Calculated properties

the gas-phase dissociation Mg(CF3)2 → Mg(CF3) + CF3 by r2SCAN-D4//ωB97X-D3(BJ) (remark: not checked against measurements) → bond dissociation energy at 0 K 2.45 eV